First-principles data

In3Sb2 (P-3m1, No. 164) | r2SCAN+rVV10 | permittivity at 633 nm (ε1): -8.7 | permittivity at 633 nm (ε2): 35